{"compound": "NbCo2Pb", "space_group": "Fm-3m", "method": "MACE-MPA-0 (machine-learned potential)", "average volume per atom [Å³ per atom]": 15.4}
{"compound": "trigonal SeTeV", "space_group": "P3m1, no. 156", "method": "r2SCAN+rVV10", "remark": "doubtful: the cell is unstable against strain in DFT", "elastic tensor component C11 [GPa]": 40.71, "elastic tensor component C12 [GPa]": 79.09, "elastic tensor component C13 [GPa]": 15.97, "elastic tensor component C33 [GPa]": 40.09, "elastic tensor component C44 [GPa]": -3.08}
{"compound": "orthorhombic barium strontium titanium oxide (Ba2SrTi3O9)", "space_group": "Amm2, no. 38", "method": "GGA-PBEsol", "formation energy [eV atom⁻¹]": -3.24}
{"compound": "trigonal Hf3Se9TeTi2", "space_group": "P3m1, no. 156", "system": "pressure: 4.5 GPa", "method": "r2SCAN+rVV10", "electronic DOS in a window of about ±0.4 eV centered on the Fermi energy [states/eV per atom]": 0.215}
{"compound": "tetragonal Hg3Se2SnTe2", "space_group": "P4/mmm, no. 123", "method": "PET-OMAD-S (machine-learned potential)", "elastic tensor component C44 [GPa]": 13.56, "Poisson's ratio ν_H in the Hill approximation": 0.358, "longitudinal acoustic velocity (polycrystalline average) [km s⁻¹]": 3.055, "aggregate shear-wave velocity V_S [km s⁻¹]": 1.437, "Θ_D (elastic) [K]": 163.0}
{"compound": "monoclinic C28H20N2O2S2", "space_group": "P21/c, no. 14", "system": "pressure: 2 GPa", "method": "rVV10", "remark": "without LO-TO splitting", "highest phonon wavenumber at q = 0 (without LO–TO splitting) [cm-1]": 3192}
{"compound": "hexagonal hafnium tantalum silicide (HfTaSi)", "space_group": "P-62m, no. 189", "method": "PET-OMat-S (machine-learned potential)", "bulk elastic modulus [GPa]": 170}
{"compound": "hexagonal intermetallic Sr2Zn3Al", "space_group": "P-6m2, no. 187", "system": "(11-20) biaxial strain, ε = +2%", "method": "v2-sregTM", "electronic DOS in a window of about ±0.2 eV centered on the Fermi energy [states/eV per atom]": 0.657}